Computed values

| formula | symmetry | case | method | result |
|---|---|---|---|---|
| Ag₂Cr₃TaS₈ | R3̄m | neutral Ag-site vacancy (V_Ag), supercell size: 28 atoms | PBEsol+DMFT | largest screened d-shell local moment in the paramagnetic phase 3.049 Bohr magnetons; largest equal-time local magnetic moment of any d shell 3.289 Bohr magnetons |
| FeRhNi2 | I4/mmm | (100) surface, 5.3 Å film | HSE12s | computed energy band gap 0.00 eV |